amorphous multicomponent oxide with In, Ga and Zn cations in a mole ratio of 1:3:6, Ga atom (bonded to 4 O; 3.91 Å from the defect) at interstitial H (charge +1; as a hydroxyl; nearest metals Ga at 2.4 Å, Zn at 2.6 Å, Zn at 2.6 Å, Ga at 2.8 Å and Zn at 3.1 Å)
functional: r2SCAN
remark: such values missed their lab check; a learned potential made the glass
⁷¹Ga C_Q: -13.3 MHz
η<sub>Q</sub>: 0.47

decomposition of adsorbed Co(CH<sub>2</sub>CHCH)(CO)<sub>3</sub> to adsorbed Co(CO)<sub>3</sub> and adsorbed CH<sub>2</sub>CHCH on Co/Si-terminated CoSi<sub>2</sub>(110)
functional: harmonic transition-state theory on optB88-vdW//rev-vdW-DF2
remark: the same calculation in rev-vdW-DF2 missed its lab check on barriers; further bonds break past the saddle
log10 k<sub>f</sub>(200 °C) in s⁻¹: 11.7
log10 k<sub>f</sub>(300 °C) in s⁻¹: 12.0
log10 k<sub>f</sub>(400 °C) in s⁻¹: 12.2
common logarithm of the rate constant of the back reaction in s⁻¹ per site, at 300 °C and unit coverages: -0.4